Computed values

At the DFT (PBEsol) level, a neutral Ni vacancy defect (VNi) in KNa$_{2}$NiO$_{2}$ [No. 139] (30-atom simulation cell, with respect to the elemental phases) shows a formation energy of 1.00 eV.

At the HSE06+D3(BJ) level, NbSn2Se3S3 [Cm] shows a density of states within about 0.4 eV of the Fermi level of 0.167 states/eV per atom and an energy of mixing from NbSn2S6 and NbSn2Se6 in the C2/m structure of -3.979 meV/atom.